First-principles data

compound  space group  case  method  result
Pd2AgAuSb8  I4/mmm  -  SevenNet-l3i5 (machine-learned potential)  ΔH_f -0.07 eV atom⁻¹
TiRh2Sn  I4/mmm, No. 139  (100) surface, slab thickness = 8.2 Å  vdW-DF3-opt2  density of states within about 0.2 eV of the Fermi energy 0.826 states/eV per atom